{"compound": "InTaF3", "space_group": "#1", "method": "r2SCAN meta-GGA", "ΔHf [eV/atom]": -2.47}
{"compound": "BiNi2AlO6", "space_group": "#129", "method": "r²SCAN+U+rVV10", "ΔHf [eV/atom]": -1.49}